Al4SbAs3 (P-43m) by PBEsol+D3(BJ) (remark: doubtful) → mean high-frequency relative permittivity 10.44, mean long-wavelength refractive index 3.232
NbSi₃C₂Ge₂ (P3m1), at 6 GPa by PW91 → N(E) within ~0.4 eV of EF 0.364 states/eV per atom
Sr₂HfTiO₆ (P4/mbm) by RPBE (remark: doubtful: it includes the strain energy of another functional's geometry) → heat of formation -3.03 eV atom⁻¹
spinel CdGa₂O₄ by LDA → orientationally averaged effective hole mass (harmonic average) 1.492 m_e
Al5Co2MnPtNi (Pm) by GGA-PBE → N(E) within ~0.2 eV of EF 0.465 states/eV per atom, spin polarization ratio near the Fermi energy -8.62 %, largest atomic spin magnetic moment 1.409 μ_B
Ru4GeSi3 (R3) by r²SCAN → atomic volume 13.4 Å^3/atom
HgZnSSe (R3m), at 4 GPa by GGA-PBE → lowest zone-center optical phonon frequency (negative if imaginary) 22.02 cm-1
WMo₃Te₈ (Imm2), uniaxial strain ∥ [001]: +2.4% by rev-vdW-DF2 → a-axis length 3.518 Å, b-axis lattice constant 28.00 Å, unit-cell parameter c 6.270 Å, calculated density 8.027 g/cc, ⟨dNN⟩ 2.733 Å, minimum first-shell distance around W 2.737 Å
Sr₂BiNbO₆ (P4/mmm) by GGA-PBEsol → heat of formation -2.31 eV atom⁻¹
cubic perovskite SrFeO₃, NM calculation by GGA-PBE → energy difference E − E(FM start) 1033 meV per Fe atom
Ge₅SiN₈ (Pm) by PBE0@PBE → calculated min. direct gap 4.449 eV
La2Ir2I (P63/mmc) by GGA-PBE → C33 73.33 GPa, C44 18.15 GPa, νH 0.332, polycrystalline P-wave velocity 3.197 km/s, polycrystalline transverse sound velocity 1.605 km/s, θD^el 173.8 K